DFT results

Gd2VO4(AsO4) (No. 119) was studied in r2SCAN meta-GGA (remark: the magnetic order is undecided), where its net magnetic moment μ equals 0.0 μB/atom.